First-principles data

When Pd$_3$Sb$_2$Se$_2$ in C2/m is calculated with DFT (r2SCAN), the occupation n_4p per Se atom is 4.4 and the E$_F$-referenced center of mass of the occupied Se 4p partial DOS is -3.41 eV.
When Rb$_7$NaZn$_2$O$_6$ in P$\bar{1}$ is calculated with DFT (r2SCAN), the elastic modulus c$_{24}$ is -1.0 GPa, the elastic modulus c$_{25}$ is -1.2 GPa, the elastic modulus c$_{26}$ is -5.5 GPa, the elastic modulus c$_{34}$ is 0.6 GPa, the elastic modulus c$_{35}$ is 2.8 GPa and the elastic modulus c$_{36}$ is -4.0 GPa.